{"compound": "ZrTiN2", "space_group": "P4/mmm", "method": "optB88-vdW", "mean density of states in a window of roughly ±0.2 eV centred on EF [states/eV per atom]": 0.446}
{"compound": "MoCoNi", "space_group": "P3m1", "method": "LDA", "mean density of states in a window of roughly ±0.2 eV centred on EF [states/eV per atom]": 1.212, "average vF [10⁵ m/s]": 2.876, "electron spin polarization in an energy window around EF [%]": 1.90, "maximum local spin moment [μB]": 0.601}